Computed values

crystal	space group	case	theory	remark	result
Sr$_{2}$ZrTiO$_{6}$	C2/m	V$_{Zr}^{0}$, 40-atom cell	OFR2	doubtful: the moment doesn't fit the electron count, so bands are partly filled on this k-mesh	total magnetic moment per cell 3.811 Bohr magnetons; maximum atom-resolved spin moment 0.586 Bohr magnetons
PtSeTe	C2/m	(010) surface, 8.0 Å film	r2SCAN	-	WF 5.09 eV
A15 Cr$_{3}$Pt	-	Sn$_{Pt}$, 1 in 8	rev-vdW-DF2	-	density of electronic states g(E) within roughly 0.4 eV on either side of the Fermi level 1.271 states/eV per atom
FeIrCo$_{4}$	Pmmm	-	SevenNet-l3i5 (machine-learned potential)	not the ground state	average volume per atom 11.4 Å^3/atom
Sc$_{3}$SiSe	P2$_{1}$/m	(1 0 0) surface plane, 14.9 Å film	optB86b-vdW	-	WF 3.35 eV
SnGeS$_{2}$Se$_{2}$	P2$_{1}$/m	Ga$_{Sn}$, 1 in 4	optB86b-vdW	doubtful: the moment doesn't fit the electron count, so bands are partly filled on this k-mesh	calculated ε(lowest unoccupied) − ε(highest occupied) 0.000 eV
hexagonal tungsten monocarbide	-	-	MS-PBEl	-	density of electronic states g(E) within roughly 0.4 eV on either side of the Fermi level 0.158 states/eV per atom
Ni4Cu3Zn	I4/mmm	(100) surface, 4.0 Å film	HSE06	doubtful: it includes the strain energy of another functional's geometry	E$_{surf}$ 1.08 J m⁻²
Cr$_{3}$Pd$_{7}$	C2/m	(1 0 0) surface plane, 13.5 Å film	r2SCAN	not the ground state	net magnetization 1.10 Bohr magnetons per atom
CaNi$_{2}$In$_{2}$	C2/m	(0 0 1) surface plane, 9.7 Å film	r2SCAN	-	WF 4.07 eV
Hf$_{2}$ZrTiN$_{4}$	P3m1	(11-20) surface plane, 7.7 Å film	PET-OMAD-S (machine-learned potential)	-	E$_{surf}$ 2.54 J m⁻²
Hf$_{5}$Ge$_{3}$	P6$_{3}$/mcm	vanadium-on-germanium substitution, 1 in 12	r2SCAN	-	density of electronic states g(E) within roughly 0.4 eV on either side of the Fermi level 0.530 states/eV per atom
USiS	P4/nmm	(1 0 0) surface plane, 5.6 Å film	LDA	-	net magnetization 0.56 Bohr magnetons per atom
purple plague (AuAl2)	Fm-3m	Ti substituting for Au, 1 in 8	r2SCAN	-	average distance from the impurity site to the 8 nearest atoms 2.714 Å; ΔV$_{atom}$/V$_{atom}$ 1.365 %
MgMnF$_{4}$	C2/c	(0 0 1) surface plane, 5.5 Å film	r²SCAN+rVV10	doubtful: it includes the strain energy of another functional's geometry	E$_{surf}$ 0.86 J m⁻²
MgYPt$_{2}$	-	(110) thin film, about 7 Å thick, with In for the outermost Mg	HSE03+SOC	-	WF 3.95 eV
Mo$_{3}$SnS$_{4}$Se$_{4}$	P3m1	As$_{S}$ (site 2 of 4), 1 in 12	HSE06	-	density of electronic states g(E) within roughly 0.4 eV on either side of the Fermi level 0.139 states/eV per atom
Ti$_{3}$Ni$_{2}$Pt$_{2}$Bi$_{4}$	C2	-	r²SCANh	-	calculated E$_{gap}$ 0.91 eV
NiNb$_{2}$S$_{6}$	C2/m	ultrathin sheet, 1 layer	r²SCAN+rVV10	-	WF 5.81 eV
PbHfO3	R-3	(10-11) surface, 13.9 Å film	PBEsol	-	E$_{surf}$ 0.92 J m⁻²
NiAg$_{7}$	Fm-3m	Mg$_{Ag}$ (next to 12 Ag), 1 in 28	HSE06	-	density of electronic states g(E) within roughly 0.4 eV on either side of the Fermi level 0.260 states/eV per atom
NiMoO4	Cmcm	(110) surface, 9.4 Å film	HSE06	-	net magnetization 0.33 Bohr magnetons per atom
Cd$_{2}$HgO$_{3}$	Imm2	(0 1 0) surface plane, 10.8 Å film	PBEsol	-	E$_{vac}$ − E$_{VBM}$ 5.77 eV
La$_{2}$Pd$_{4}$AuSb$_{3}$	P-4m2	Au$_{i}^{0}$, 30-atom cell, from the pure elements	PET-MAD-S 1.6 (machine-learned potential)	-	E$_{form}$ 1.04 eV